Relaxed structures from a DFT study of interstitial H at the In core of the Lomer edge dislocation in InP (F-43m)

They can include metastable forms and reference structures, such as a clean host or a free molecule. Learned potentials proposed many of the starting structures, and made any amorphous part.

The defect in the dipole's cell (HIn280P280, charge -1), relaxed in r2SCAN:
561
Lattice="20.6708 -20.9767 -2.0937 20.6722 20.9767 2.0832 0 0 16.707" pbc="T T T"
In 20.701 -18.758 -0.006
P 22.86 -17.255 -0.007
P 18.737 -17.194 -0.005
In 21.269 -12.766 -0.006
In 25.401 -12.805 -0.008
In 17.21 -12.647 -0.006
In 13.132 -12.451 -0.003
P 27.555 -11.356 -0.009
P 23.353 -11.259 -0.006
P 19.283 -11.199 -0.006
P 11.022 -11.096 -0.002
P 15.232 -11.099 -0.003
In 8.94 -6.926 0.002
In 13.102 -6.927 0
In 17.198 -6.832 -0.005
In 21.215 -6.741 -0.006
In 25.372 -6.735 -0.007
In 29.594 -6.661 -0.008
In 33.793 -6.66 -0.008
P 11.021 -5.555 0.013
P 6.929 -5.433 0.002
P 15.114 -5.435 -0.001
P 19.134 -5.23 -0.003
P 23.245 -5.225 -0.006
P 27.424 -5.176 -0.006
P 35.963 -5.176 -0.009
P 31.693 -5.073 -0.008
In 9.653 -1.184 0.031
In 12.391 -1.188 0.03
In 1.555 -0.762 0.001
In 5.703 -0.845 0.005
In 16.339 -0.846 0.003
In 20.488 -0.763 -0.004
In 24.695 -0.732 -0.005
In 38.692 -0.731 -0.011
In 28.956 -0.649 -0.008
In 34.431 -0.649 -0.008
P 20.229 -20.202 2.082
In 23.125 -15.781 2.081
In 19.011 -15.734 2.083
P 25.281 -14.313 2.081
P 21.117 -14.24 2.082
P 17.117 -14.079 2.082
In 19.301 -9.752 2.081
In 23.375 -9.757 2.082
In 27.555 -9.804 2.08
In 11.022 -9.693 2.085
In 15.223 -9.697 2.086
P 8.919 -8.326 2.09
P 13.124 -8.327 2.088
P 17.273 -8.252 2.083
P 25.459 -8.256 2.081
P 21.319 -8.22 2.083
P 29.621 -8.218 2.08
In 11.021 -4.123 2.087
In 7.052 -4.013 2.09
In 14.992 -4.015 2.087
In 18.912 -3.764 2.084
In 23.027 -3.737 2.082
In 27.274 -3.659 2.082
In 36.112 -3.658 2.079
In 31.694 -3.515 2.08
P 9.068 -2.579 2.085
P 12.976 -2.581 2.084
P 5.245 -2.279 2.09
P 16.798 -2.28 2.087
P 20.888 -2.217 2.083
P 25.05 -2.203 2.083
P 38.336 -2.202 2.078
P 29.364 -2.108 2.08
P 34.022 -2.108 2.08
In 8.505 2.018 2.093
In 13.539 2.017 2.091
In 4.21 2.188 2.089
In 17.835 2.187 2.085
In 22.015 2.218 2.084
In 26.092 2.258 2.082
In 37.297 2.257 2.078
In 29.915 2.755 2.083
In 33.471 2.753 2.077
P 11.023 3.205 2.087
P 6.459 3.613 2.087
P 15.586 3.612 2.085
P 19.856 3.72 2.085
P 23.979 3.782 2.082
P 27.809 4.074 2.083
P 35.578 4.072 2.077
P 31.693 4.47 2.08
In 8.947 8.008 2.086
In 13.099 8.008 2.086
In 17.316 8.172 2.086
In 21.447 8.211 2.084
In 25.505 8.331 2.084
In 29.583 8.526 2.081
P 11.023 9.599 2.085
P 15.161 9.62 2.086
P 19.363 9.717 2.084
P 23.432 9.779 2.084
P 27.483 9.879 2.084
In 25.517 14.146 2.082
In 17.344 14.242 2.085
In 21.501 14.236 2.084
P 23.581 15.748 2.085
P 19.47 15.753 2.085
In 20.702 -18.758 4.17
P 22.86 -17.255 4.169
P 18.737 -17.194 4.171
In 21.269 -12.766 4.17
In 25.401 -12.804 4.169
In 17.211 -12.648 4.17
In 13.131 -12.451 4.173
P 27.555 -11.356 4.168
P 23.353 -11.259 4.17
P 19.283 -11.199 4.169
P 11.022 -11.095 4.173
P 15.232 -11.1 4.172
In 8.948 -6.916 4.174
In 13.095 -6.916 4.172
In 17.196 -6.831 4.172
In 21.213 -6.74 4.17
In 25.371 -6.734 4.169
In 29.594 -6.66 4.168
In 33.793 -6.66 4.169
P 11.021 -5.536 4.171
P 6.93 -5.432 4.176
P 15.114 -5.434 4.173
P 19.132 -5.228 4.171
P 23.244 -5.224 4.17
P 27.423 -5.176 4.17
P 35.963 -5.176 4.167
P 31.693 -5.073 4.169
In 9.653 -1.219 4.17
In 12.392 -1.222 4.169
In 1.561 -0.761 4.176
In 5.717 -0.84 4.175
In 16.326 -0.841 4.172
In 20.483 -0.762 4.17
In 24.692 -0.731 4.171
In 38.695 -0.73 4.165
In 28.955 -0.649 4.169
In 34.432 -0.649 4.168
P 7.933 0.616 4.175
P 14.111 0.615 4.174
P 3.751 0.742 4.176
P 18.293 0.741 4.171
P 22.486 0.774 4.172
P 26.691 0.844 4.17
P 36.696 0.844 4.167
P 30.576 1.377 4.171
P 32.809 1.376 4.166
In 11.023 4.806 4.174
In 6.656 5.108 4.175
In 15.39 5.108 4.172
In 19.592 5.195 4.173
In 23.705 5.243 4.171
In 27.696 5.505 4.171
In 35.691 5.504 4.166
In 31.694 5.821 4.168
P 8.923 6.439 4.174
P 13.123 6.439 4.173
P 17.436 6.662 4.174
P 21.599 6.737 4.171
P 25.598 6.899 4.172
P 29.589 7.136 4.169
P 33.798 7.136 4.168
In 11.023 11.165 4.174
In 15.162 11.173 4.174
In 19.341 11.22 4.172
In 23.414 11.226 4.171
In 27.492 11.281 4.172
P 17.257 12.72 4.173
P 25.443 12.726 4.171
P 13.095 12.758 4.174
P 21.396 12.758 4.172
In 19.689 17.241 4.172
In 23.804 17.214 4.172
P 21.827 18.761 4.172
P 20.228 -20.201 6.258
In 23.124 -15.779 6.255
In 19.011 -15.734 6.259
P 25.281 -14.313 6.257
P 21.116 -14.238 6.258
P 17.117 -14.079 6.258
In 19.302 -9.754 6.259
In 23.374 -9.756 6.258
In 27.555 -9.804 6.256
In 11.022 -9.694 6.261
In 15.223 -9.697 6.258
P 8.92 -8.327 6.258
P 13.124 -8.327 6.256
P 17.274 -8.253 6.259
P 25.459 -8.256 6.258
P 21.318 -8.22 6.258
P 29.62 -8.218 6.257
In 11.022 -4.127 6.257
In 7.055 -4.009 6.26
In 14.99 -4.011 6.257
In 18.909 -3.764 6.258
In 23.025 -3.736 6.258
In 27.273 -3.659 6.258
In 36.113 -3.658 6.255
In 31.694 -3.515 6.257
P 9.073 -2.578 6.258
P 12.972 -2.58 6.257
P 5.247 -2.278 6.261
P 16.797 -2.279 6.258
P 20.886 -2.216 6.258
P 25.049 -2.203 6.259
P 38.337 -2.202 6.254
P 29.363 -2.108 6.257
P 34.022 -2.108 6.257
In 8.505 2.019 6.257
In 13.539 2.018 6.255
In 4.21 2.188 6.262
In 17.834 2.188 6.258
In 22.015 2.218 6.26
In 26.092 2.258 6.259
In 37.297 2.257 6.255
In 29.915 2.755 6.26
In 33.471 2.753 6.254
P 11.023 3.205 6.262
P 6.46 3.613 6.263
P 15.586 3.612 6.261
P 19.856 3.721 6.261
P 23.979 3.782 6.259
P 27.809 4.074 6.259
P 35.578 4.072 6.254
P 31.693 4.47 6.257
In 8.947 8.008 6.262
In 13.099 8.008 6.262
In 17.316 8.172 6.262
In 21.447 8.211 6.259
In 25.504 8.33 6.26
In 29.584 8.526 6.257
P 11.023 9.599 6.263
P 15.161 9.621 6.263
P 19.363 9.717 6.26
P 23.432 9.779 6.26
P 27.483 9.877 6.258
In 25.519 14.148 6.259
In 17.345 14.243 6.261
In 21.503 14.238 6.26
P 23.583 15.749 6.259
P 19.471 15.754 6.261
In 20.7 -18.758 8.346
P 22.857 -17.251 8.344
P 18.736 -17.193 8.348
In 21.27 -12.767 8.347
In 25.4 -12.804 8.345
In 17.21 -12.648 8.346
In 13.132 -12.451 8.349
P 27.555 -11.356 8.345
P 23.353 -11.259 8.347
P 19.283 -11.2 8.347
P 11.022 -11.097 8.348
P 15.232 -11.099 8.347
In 8.941 -6.928 8.346
In 13.102 -6.928 8.345
In 17.199 -6.833 8.347
In 21.213 -6.741 8.346
In 25.371 -6.734 8.346
In 29.594 -6.66 8.345
In 33.793 -6.66 8.345
P 11.022 -5.555 8.335
P 6.93 -5.435 8.346
P 15.114 -5.436 8.343
P 19.132 -5.229 8.346
P 23.244 -5.224 8.346
P 27.423 -5.176 8.346
P 35.963 -5.176 8.343
P 31.693 -5.073 8.345
In 9.655 -1.189 8.316
In 12.39 -1.191 8.315
In 5.708 -0.843 8.346
In 16.335 -0.844 8.343
In 20.485 -0.762 8.346
In 24.693 -0.731 8.348
In 38.694 -0.73 8.342
In 28.956 -0.649 8.345
In 34.432 -0.649 8.345
P 7.921 0.622 8.348
P 14.123 0.622 8.347
P 18.296 0.742 8.347
P 22.488 0.774 8.348
P 26.692 0.844 8.347
P 36.695 0.845 8.344
P 30.576 1.377 8.348
P 32.809 1.376 8.343
In 11.023 4.806 8.348
In 15.389 5.108 8.348
In 19.593 5.198 8.348
In 23.706 5.243 8.347
In 27.696 5.506 8.348
In 35.691 5.504 8.342
In 31.694 5.821 8.345
P 21.601 6.738 8.347
P 25.598 6.899 8.348
P 29.59 7.136 8.345
P 33.798 7.136 8.344
In 19.342 11.221 8.349
In 23.414 11.224 8.349
In 27.493 11.281 8.344
P 17.258 12.721 8.35
P 25.442 12.725 8.346
P 21.397 12.758 8.348
In 19.69 17.242 8.348
In 23.806 17.214 8.346
P 21.83 18.761 8.347
In 1.559 -0.761 8.351
P 3.748 0.743 8.352
In 6.657 5.108 8.35
P 8.923 6.439 8.352
P 13.123 6.439 8.351
P 17.435 6.662 8.35
In 11.023 11.166 8.35
In 15.162 11.173 8.351
P 13.096 12.759 8.351
P 20.216 -20.198 10.435
In 23.124 -15.78 10.434
In 19.01 -15.733 10.436
P 25.281 -14.313 10.434
P 21.116 -14.239 10.436
P 17.116 -14.078 10.435
In 19.302 -9.754 10.435
In 23.374 -9.756 10.435
In 27.555 -9.803 10.433
In 11.022 -9.698 10.437
In 15.225 -9.701 10.436
P 8.919 -8.331 10.435
P 13.125 -8.331 10.433
P 17.273 -8.253 10.436
P 25.459 -8.256 10.434
P 21.318 -8.219 10.435
P 29.62 -8.218 10.433
In 11.022 -4.192 10.44
In 7.036 -4.027 10.435
In 15.008 -4.029 10.432
In 18.914 -3.768 10.435
In 23.027 -3.738 10.434
In 27.274 -3.659 10.435
In 36.112 -3.659 10.432
In 31.694 -3.515 10.434
P 9.091 -2.62 10.379
P 12.953 -2.621 10.378
P 5.246 -2.279 10.437
P 16.798 -2.28 10.434
P 20.888 -2.218 10.434
P 25.05 -2.204 10.436
P 38.336 -2.203 10.43
P 29.364 -2.108 10.433
P 34.022 -2.108 10.434
In 8.506 2.017 10.427
In 13.539 2.017 10.426
In 4.207 2.193 10.435
In 17.838 2.192 10.431
In 22.016 2.218 10.436
In 26.093 2.258 10.435
In 37.296 2.258 10.431
In 29.915 2.755 10.436
In 33.471 2.754 10.431
P 11.024 3.202 10.44
P 6.461 3.614 10.441
P 15.585 3.613 10.438
P 19.859 3.724 10.436
P 23.98 3.783 10.436
P 27.809 4.075 10.436
P 35.577 4.073 10.43
P 31.693 4.47 10.434
In 8.947 8.01 10.439
In 13.099 8.01 10.438
In 17.316 8.173 10.438
In 21.447 8.21 10.437
In 25.505 8.331 10.436
In 29.583 8.526 10.433
P 11.023 9.6 10.439
P 15.162 9.621 10.439
P 19.364 9.718 10.437
P 23.432 9.778 10.437
P 27.483 9.879 10.433
In 25.518 14.145 10.434
In 17.345 14.243 10.438
In 21.502 14.237 10.436
P 23.583 15.749 10.434
P 19.471 15.754 10.436
In 20.699 -18.757 12.525
P 22.857 -17.252 12.524
P 18.735 -17.193 12.525
In 21.269 -12.767 12.524
In 25.4 -12.804 12.523
In 17.21 -12.648 12.524
In 13.132 -12.451 12.526
P 27.555 -11.356 12.522
P 23.353 -11.259 12.524
P 19.283 -11.2 12.523
P 11.022 -11.096 12.527
P 15.232 -11.099 12.526
In 8.934 -6.94 12.528
In 13.109 -6.941 12.526
In 17.2 -6.833 12.525
In 21.214 -6.742 12.524
In 25.371 -6.735 12.523
In 29.594 -6.66 12.522
In 33.793 -6.66 12.522
P 11.022 -5.573 12.529
P 6.933 -5.435 12.528
P 15.111 -5.436 12.525
P 19.133 -5.228 12.525
P 23.244 -5.224 12.523
P 27.424 -5.176 12.524
P 35.963 -5.176 12.52
P 31.693 -5.073 12.522
In 9.311 -1.373 12.526
In 12.734 -1.374 12.525
In 1.537 -0.765 12.53
In 5.639 -0.838 12.53
In 16.405 -0.839 12.527
In 20.507 -0.766 12.525
In 24.7 -0.732 12.525
In 38.687 -0.731 12.519
H 11.023 -0.605 12.525
In 28.958 -0.649 12.522
In 34.429 -0.65 12.522
P 14.183 0.65 12.529
P 7.862 0.651 12.53
P 3.709 0.762 12.529
P 18.335 0.761 12.524
P 22.499 0.778 12.525
P 26.696 0.846 12.523
P 36.691 0.846 12.52
P 30.576 1.377 12.525
P 32.809 1.376 12.519
In 11.023 4.808 12.527
In 6.657 5.111 12.528
In 15.389 5.11 12.526
In 19.592 5.196 12.527
In 23.706 5.243 12.524
In 27.696 5.506 12.525
In 35.691 5.504 12.519
In 31.694 5.821 12.522
P 8.924 6.44 12.528
P 13.123 6.44 12.527
P 17.436 6.663 12.527
P 21.6 6.737 12.525
P 25.598 6.9 12.525
P 29.59 7.137 12.522
P 33.798 7.136 12.521
In 11.023 11.166 12.527
In 15.162 11.174 12.528
In 19.342 11.22 12.526
In 23.414 11.225 12.525
In 27.491 11.277 12.522
P 17.258 12.721 12.526
P 25.443 12.725 12.524
P 13.096 12.759 12.528
P 21.397 12.758 12.525
In 19.688 17.24 12.525
In 23.802 17.21 12.522
P 21.828 18.76 12.522
P 20.226 -20.201 14.612
In 23.123 -15.779 14.613
In 19.01 -15.733 14.614
P 25.281 -14.314 14.611
P 21.116 -14.238 14.613
P 17.116 -14.078 14.613
In 19.302 -9.754 14.612
In 23.375 -9.757 14.612
In 27.555 -9.804 14.61
In 11.021 -9.698 14.616
In 15.225 -9.7 14.615
P 8.919 -8.33 14.621
P 13.125 -8.331 14.619
P 17.273 -8.253 14.613
P 25.459 -8.256 14.611
P 21.319 -8.22 14.613
P 29.62 -8.218 14.61
In 11.021 -4.188 14.618
In 7.037 -4.025 14.619
In 15.006 -4.027 14.616
In 18.915 -3.769 14.617
In 23.028 -3.739 14.613
In 27.275 -3.66 14.612
In 36.112 -3.659 14.609
In 31.694 -3.515 14.611
P 5.244 -2.28 14.621
P 16.8 -2.281 14.618
P 20.889 -2.219 14.615
P 25.051 -2.204 14.614
P 38.335 -2.203 14.608
P 29.364 -2.108 14.611
P 34.021 -2.108 14.611
In 8.506 2.019 14.632
In 13.539 2.018 14.631
In 4.207 2.192 14.624
In 17.838 2.191 14.62
In 22.017 2.219 14.615
In 26.093 2.258 14.612
In 37.296 2.258 14.609
In 29.915 2.755 14.613
In 33.471 2.754 14.608
P 11.023 3.204 14.615
P 6.46 3.614 14.615
P 15.585 3.612 14.613
P 19.859 3.724 14.616
P 23.981 3.783 14.613
P 27.809 4.075 14.613
P 35.577 4.073 14.608
P 31.693 4.471 14.61
In 8.947 8.009 14.617
In 13.099 8.009 14.616
In 17.316 8.172 14.616
In 21.447 8.211 14.613
In 25.505 8.33 14.613
In 29.584 8.526 14.611
P 11.023 9.6 14.616
P 15.161 9.621 14.616
P 19.363 9.717 14.614
P 23.432 9.778 14.614
P 27.484 9.878 14.612
In 25.516 14.145 14.612
In 17.345 14.243 14.615
In 21.502 14.236 14.614
P 23.583 15.75 14.613
P 19.471 15.753 14.614
P 9.091 -2.616 14.675
P 12.953 -2.618 14.674
P 7.915 0.624 16.709
P 14.127 0.621 16.708
P 3.745 0.743 16.707
P 18.299 0.741 16.703
P 22.489 0.774 16.702
P 26.693 0.844 16.7
P 36.694 0.845 16.697
P 30.576 1.377 16.701
P 32.809 1.376 16.696
In 11.023 4.806 16.709
In 6.656 5.108 16.706
In 15.389 5.107 16.704
In 19.593 5.197 16.705
In 23.706 5.243 16.702
In 27.696 5.506 16.702
In 35.69 5.504 16.696
In 31.694 5.821 16.699
P 8.923 6.438 16.704
P 13.123 6.438 16.704
P 17.435 6.662 16.704
P 21.601 6.738 16.702
P 25.598 6.9 16.702
P 29.59 7.137 16.7
P 33.798 7.137 16.698
In 11.023 11.166 16.705
In 15.162 11.173 16.705
In 19.342 11.22 16.703
In 23.413 11.224 16.702
In 27.49 11.277 16.701
P 17.257 12.721 16.703
P 25.443 12.725 16.7
P 13.096 12.759 16.705
P 21.397 12.758 16.702
In 19.687 17.239 16.703
In 23.8 17.209 16.704
P 21.826 18.759 16.704
